Task: estimate the r2SCAN meta-GGA result for fluorite CoSi2 Σ9 (221)[1-10] symmetric tilt grain boundary with Ti replacing Si (2.36 at/nm² of solute) (remark: the solute changed the boundary's structure).
Answer: shortest Ti-Co distance 2.48 Å, shortest Ti-Si distance 2.55 Å, Bader charge of the Ti solute 1.36 e and expansion normal to the boundary, relative to the clean one -0.10 Å